With vdW-DF-cx, we obtain for HfSn3Si2Ge2O16 in Pmm2 a hole mass (harmonic mean over directions) of 1.442 m_e.
With PBE+D3(BJ), we obtain for a sheet of Sn3GeS8 in P2/m (1 layer) a hole mass (harmonic mean over directions) of 0.431 m_e.
With r²SCAN, we obtain for Sc3Al2InN6 in Cm a hole mass (harmonic mean over directions) of 0.611 m_e and an energy of mixing from ScInN2 and ScAlN2 in the Cm structure of 67.97 meV/atom.
Experiment gives Li4SiO4 (P21/m) a Young's modulus of 138 GPa (ceramic) and a Poisson's ratio of 0.24 (polycrystal, 293 K, 10% porosity). Calculations on Li4SiO4 in Cmcm with PBE yield a hole mass (harmonic mean over directions) of 2.790 m_e, a shear modulus (Hill average) of 55.84 GPa, a Young's modulus (Hill average) of 139.2 GPa, a highest zone-centre vibration of the computed cell of 901.9 cm⁻¹, a Poisson's ratio (Hill average) of 0.246 and a longitudinal speed of sound in a polycrystal of 8.316 km/s.
With LDA, we obtain for ScIn2GaO6 in R3 (remark: doubtful) a hole mass (harmonic mean over directions) of 1.964 m_e.
With r2SCAN+D3(BJ), we obtain for Sc2InAl2N5 in Cm a hole mass (harmonic mean over directions) of 0.597 m_e.
With PBE, we obtain for AlInO3 in R3c a hole mass (harmonic mean over directions) of 2.682 m_e, a shear modulus (Hill average) of 94.42 GPa, a Young's modulus (Hill average) of 238.5 GPa, a highest zone-centre vibration of the computed cell of 656.2 cm⁻¹, an energy of mixing from In2O3 and Al2O3 in the R-3c structure of 54.30 meV/atom and a Poisson's ratio (Hill average) of 0.263.
Calculations on a two-dimensional (2D) nanosheet of Sn3S2Se4 in Cm (2-layer-thick film) with r2SCAN+rVV10 yield a hole mass (harmonic mean over directions) of 0.374 m_e.
Calculations on Mg4I5Br3 in Cm with LDA (remark: doubtful) yield a hole mass (harmonic mean over directions) of 0.717 m_e.
Calculations on In2SSe2 in Cm with LDA (remark: doubtful) yield a hole mass (harmonic mean over directions) of 0.666 m_e.
Calculations on a two-dimensional (2D) nanosheet of Sn2SbS2I3 in Cmc21 (1 monolayer) with LDA yield a hole mass (harmonic mean over directions) of 2.804 m_e.
Calculations on CuAg3I4 in P-43m with GFN1-xTB (tight binding) yield a hole mass (harmonic mean over directions) of 0.709 m_e, a shear modulus (Hill average) of 10.81 GPa, a Young's modulus (Hill average) of 30.03 GPa, a highest zone-centre vibration of the computed cell of 172.4 cm⁻¹, an energy of mixing from CuI and AgI in the F-43m structure of -8.190 meV/atom and a Poisson's ratio (Hill average) of 0.389.
Calculations on GaAlSbAs in Cm with PBE yield a hole mass (harmonic mean over directions) of 0.092 m_e and an energy of mixing from GaAlSb2 and GaAlAs2 in the Cm structure of 12.96 meV/atom.
Calculations on a two-dimensional (2D) nanosheet of ZrSSe in C2/m (2-layer-thick film) with LDA yield a hole mass (harmonic mean over directions) of 0.204 m_e.
Calculations on Li3Al2GaS6 in C2 with LDA yield a hole mass (harmonic mean over directions) of 0.516 m_e.
Calculations on Sr2PbMgNb2O9 in P-3m1 with PW91 (remark: doubtful) yield a hole mass (harmonic mean over directions) of 1.453 m_e.
With r2SCAN+D3(BJ), we obtain for WMoS2Se2 in Pm a hole mass (harmonic mean over directions) of 0.798 m_e.
With r2SCAN+rVV10, we obtain for GeBiSbTe4 in Pm (remark: doubtful: the gap is so narrow that the bands may be inverted) a hole mass (harmonic mean over directions) of 0.314 m_e.
With PBE+D3(BJ), we obtain for In3GaSe3S in Pm a hole mass (harmonic mean over directions) of 0.161 m_e, a shear modulus (Hill average) of 16.30 GPa, a Young's modulus (Hill average) of 41.10 GPa, a highest zone-centre vibration of the computed cell of 285.9 cm⁻¹ and an energy of mixing from In3GaSe4 and In3GaS4 in the Pm structure of -0.146 meV/atom.
With SCAN, we obtain for Si2Sb3AsO14 in P3 (remark: doubtful) a hole mass (harmonic mean over directions) of 3.882 m_e.
With WC, we obtain for HgInGaTe4 in I-4 a hole mass (harmonic mean over directions) of 0.108 m_e, a shear modulus (Hill average) of 16.42 GPa, a Young's modulus (Hill average) of 41.82 GPa, a highest zone-centre vibration of the computed cell of 219.9 cm⁻¹, a Poisson's ratio (Hill average) of 0.273 and a longitudinal speed of sound in a polycrystal of 2.852 km/s.
With rVV10, we obtain for GeBi2Te4 in R-3m a hole mass (harmonic mean over directions) of 0.103 m_e.
Calculations on HfSnPt2S8 in C2/m with PBE+D3(BJ) yield a hole mass (harmonic mean over directions) of 0.633 m_e and an energy of mixing from HfPtS4 and SnPtS4 in the P2/m structure of 23.10 meV/atom.
Calculations on Ag2MgC2O6 in P-1 with PBE (remark: doubtful) yield a hole mass (harmonic mean over directions) of 8.176 m_e.
With PBEsol, we obtain for ScInN2 in P4/mmm (remark: doubtful) a hole mass (harmonic mean over directions) of 0.519 m_e.
Calculations on Sn3SiGe2O12 in P2 with PBE (remark: doubtful) yield a hole mass (harmonic mean over directions) of 7.274 m_e.
With PBE, we obtain for Be6TeSe5 in Cm a hole mass (harmonic mean over directions) of 0.358 m_e and an energy of mixing from BeSe and BeTe in the F-43m structure of 18.37 meV/atom.
Calculations on LuInAl2O6 in R3 with r²SCAN yield a hole mass (harmonic mean over directions) of 2.303 m_e.
Calculations on Hf2TiZrS8 in P2/m with LAK yield a hole mass (harmonic mean over directions) of 0.595 m_e.
With PBE, we obtain for Al4PAsSb2 in R3m a hole mass (harmonic mean over directions) of 0.227 m_e, a shear modulus (Hill average) of 34.02 GPa, a Young's modulus (Hill average) of 85.57 GPa, an elastic constant C11 of 108.4 GPa and an elastic constant C12 of 34.88 GPa.
Calculations on Al2InGa3AsN5 in P3 with PBE yield a hole mass (harmonic mean over directions) of 0.696 m_e.
Calculations on Al3As2P in Cmc21 with PBE yield a hole mass (harmonic mean over directions) of 0.333 m_e, a shear modulus (Hill average) of 40.80 GPa, a Young's modulus (Hill average) of 103.0 GPa, a highest zone-centre vibration of the computed cell of 410.3 cm⁻¹ and an energy of mixing from AlP and AlAs in the P63mc structure of 2.555 meV/atom.